Q: What does r2SCAN meta-GGA give for CsPt$_{5}$PbTe$_{2}$ (Cmmm)?
A: The shear modulus is 14 GPa and the Young's modulus (Y) is 39 GPa.